reaction NiCp(NO)(g) + Al(CH3)3(g) → NiAl(s) + CpH(g) + CO(g) + 1/2 N2(g) + 2 CH4(g) | r²SCAN+rVV10//rev-vdW-DF2 (remark: this method missed its lab check, putting depositions too far uphill) | electronic reaction energy: -3.08 eV | reaction free energy with each gas at 1 bar (200 °C): -4.52 eV | reaction free energy with each gas at 1 bar (300 °C): -4.80 eV | reaction free energy with each gas at 1 bar (400 °C): -5.07 eV
GaInO4Zn (P2/m, no. 10), V_Zn–W_In center, cation-ordered structure, In site coordinated by 6 O, average distance 2.19 Å, total magnetic moment 0 μB for q = +1 and 1 μB for q = 0 | r²SCAN (remark: one charge would lose its carrier to a band; such values missed their lab check) | relaxation energy (charge +1, from the geometry of charge 0): 0.79 eV | Huang Rhys factor (charge +1, from the geometry of charge 0): 18 | effective phonon energy (charge +1, along the +1/0 configuration coordinate): 38 meV | effective phonon energy (charge 0, along the +1/0 configuration coordinate): 37 meV | emission width at 0 K (hole capture at charge 0): 0.45 eV
gas-phase reaction NH3 + SiCl(OSiH3)3 → HCl + Si(NH2)(OSiH3)3, second reactant: a molecular model of a chloride; surface modeled: silica | transition-state theory with Eckart tunneling on PW6B95-D3(BJ)//ωB97X-D3(BJ) (remark: not checked against measurements) | log10 of the rate constant in cm³ molecule⁻¹ s⁻¹ (100 °C, high-pressure limit): -19.9 | log10 of the rate constant in cm³ molecule⁻¹ s⁻¹ (200 °C, high-pressure limit): -18.7 | log10 of the rate constant in cm³ molecule⁻¹ s⁻¹ (300 °C, high-pressure limit): -17.9 | log10 of the rate constant in cm³ molecule⁻¹ s⁻¹ (400 °C, high-pressure limit): -17.3
tungsten substituting for hafnium near the interface of amorphous HfO2 on amorphous SiO2, d = 0.3 Å from interface 2 into a-HfO2, local coordination 7 × O | HSE06 (remark: one site in one model; this method missed its lab check) | transition level above valence band of amorphous HfO2 (0/-1): 4.06 eV | transition level below conduction band of amorphous HfO2 (0/-1): 1.49 eV | transition level above valence band of amorphous SiO2 (0/-1): 4.53 eV | transition level below conduction band of amorphous SiO2 (0/-1): 2.94 eV
amorphous Ga2O3, Ga atom (bonded to 5 O; to 6 O without the defect; 2.18 Å from the defect) at an O vacancy (charge 0; the missing O was bonded to 4 Ga; nearest metals Ga at 1.2 Å, Ga at 1.7 Å, Ga at 2.2 Å, Ga at 2.5 Å and Ga at 3.5 Å) | LAK on r²SCAN geometries (remark: such values missed their lab check; a learned potential made the glass) | quadrupole coupling C_Q of ⁷¹Ga: -17.1 MHz
Si(111), with one OH on each top Si atom, O atom (in Cl2MoO2; bonded to Mo; accepting an H bond from O) of reacted MoO2Cl2 (split into Cl2MoO (on O) and O (on Si)), coverage 0.87 per nm² | r²SCAN+rVV10 (remark: an idealized termination; other products may be lower) | bond length O-Mo: 1.67 Å | hydrogen-bond length from H to its acceptor (accepted from O): 1.83 Å | height above the adsorbate-free surface's top heavy atom: 1.1 Å
surface reaction RuO4* → RuO3* + O* on the (110) face of CsCl-type RuSi with mixed Ru–Si termination and 16.5 preadsorbed Ru per nm², 0.97 nm² surface supercell | r²SCAN+rVV10//rev-vdW-DF2 (remark: the same calculation in rev-vdW-DF2 missed its lab check on clean surfaces' barriers; the surface itself rearranges; may include the slab's own magnetism; it may split as it lands; the program warned about an electronic state) | activation barrier from the adsorbed reactant: 0.18 eV
amorphous gallium zinc oxide with an atomic Ga:Zn ratio of 1:2, Zn atom (bonded to 4 O; 2.52 Å from the defect) at an O vacancy holding two H (charge +2; as one H on metal and a hydroxyl; the missing O was bonded to 1 Ga and 3 Zn; nearest metals Ga at 1.7 Å, Zn at 2.3 Å, Zn at 2.8 Å, Zn at 3.0 Å and Zn at 3.4 Å) | HSE06 on r²SCAN geometries (remark: such values missed their lab check; a learned potential made the glass) | quadrupole coupling C_Q of ⁶⁷Zn: -19.8 MHz
ordered Mg0.5Zn0.5O (Pmc2_1, no. 26), Re_Mg, chemically ordered alloy | r²SCAN (remark: this charge state isn't settled) | Bader charge of the Re atom (defect charge +2): 2.01 e | Bader charge of the Re atom (defect charge +1): 1.61 e
first transition state in the aqueous cleavage of the B-N bond of B(NH2)2-NHB(NH2)2 (a cluster model of boron nitride) by OH⁻, 3 further explicit waters, etchant at 1 mol/L, associative path; at this point: B-O forms | ωB97M-V/SMD//B3LYP-D4 | B-N Wiberg bond order (bond to the leaving group): 0.96 | intrinsic atomic orbital charge on the central B: 0.73 e | intrinsic atomic orbital charge on the leaving N: -0.84 e | B-O Wiberg bond order (forming bond): 0.26
aqueous cleavage of the Si-O bond of Si(OH)3-OAs(OH)2 (a cluster model of arsenic-doped oxide) by HF2⁻ with NH4⁺, 3 additional explicit water molecules, 1 M preassociated etchant, associative pathway | ωB97M-V/SMD//B3LYP-D4 (remark: this method missed its lab check; in ωB97M-V/SMD it lies below a neighboring minimum, so is no barrier from that side) | Gibbs energy of the third transition state relative to the separated reactants (Si-O breaks, 25 °C): 27.1 kJ/mol
α-Al2O3, Y_Al–F_O center, charge 0, spin 1/2, about C1 symmetry, nucleus: Al with 6 O at 1.85 to 1.98 Å, 5.41 Å from the atom with the most spin | PBEsol on HSE06 geometries (remark: this charge is never the stable one) | quadrupole coupling eQVzz/h of ²⁷Al: 2.23 MHz | net spin on the atom (in its Voronoi cell): 0.007 electrons
bare θ-TaN(0001), ending in Ta, surface Ta atom (bonded to 3 N, and to Cl and Mo of the adsorbate; level with the adsorbate-free surface's top heavy atom) beside reacted MoCl5 (split into Cl2Mo (on Ta) and 3 × Cl (on Ta)), at a coverage of 1.12/nm² | r²SCAN ΔSCF on r²SCAN+rVV10 geometries (remark: its lab check passed, but had no case like this; the surface is metastable, as it has a lower form; other products may be lower) | core-level Ta 4f7/2 binding-energy shift (relative to the substrate's own line): -0.96 eV | initial-state part of the Ta 4f7/2 shift (relative to the substrate's own line): -0.69 eV | final-state (screening) part of the Ta 4f7/2 shift (relative to the substrate's own line): -0.27 eV
gaseous Nb(NtBu)(NEt2), name: (tert-butylimido)(diethylamido)niobium | binary-encounter-Bethe (BEB) theory on G0W0 levels//ωB97X-D3(BJ) (remark: not checked against measurements; a ground state's spin is unsure) | peak total electron-impact ionization cross section: 36.1 Å² | electron energy at the peak of the ionization cross section: 70 eV
interstitial molecular O2 in amorphous In-Ga-Zn-O with In:Ga:Zn of 5:1:6, for E_F at the CB minimum and a reservoir of O2 gas, at the edge of a void where it settles at charge 0 as triplet O2, one O having zero metal coordination and its partner attached to Zn at 2.32 Å | DD-PBE0 (remark: a learned potential made the glass; not checked against measurements, and a related check on crystals missed; without dispersion; one site in one model) | formation energy (charge -1): 0.23 eV
gaseous Ti(iPr)Cl3, name: trichloro(isopropyl)titanium | G0W0@ωB97X-D3(BJ)//ωB97X-D3(BJ) (remark: not checked against measurements) | binding energy of occupied level 7 (counted from the highest, with levels of like energy grouped): 13.0 eV | binding energy of occupied level 8 (counted from the highest, with levels of like energy grouped): 13.4 eV | binding energy of occupied level 9 (counted from the highest, with levels of like energy grouped): 14.3 eV | binding energy of occupied level 10 (counted from the highest, with levels of like energy grouped): 14.8 eV | binding energy of occupied level 11 (counted from the highest, with levels of like energy grouped): 15.6 eV | binding energy of occupied level 12 (counted from the highest, with levels of like energy grouped): 16.1 eV